Simulation summary

4H-SiC in P63mc, vanadium (V, which isn't a vacancy) on Si's site next to interstitial C, 4H polytype, charge 0, spin 1/2, on the quasi-cubic site of Si, about Cs symmetry, nucleus: V with 5 C at 1.87 to 2.04 Å, part of the defect and with the most spin / DD-PBE0 on HSE06 geometries (remark: not checked against measurements) / eQV_zz/h (⁵¹V) 7.64 MHz